Calculated properties

Formula  Symmetry  System  Theory  Surface energy [J/m2]
CuAu-ordered Ga2SbAs  P-4m2  (113) surface  DFT (r2SCAN)  0.66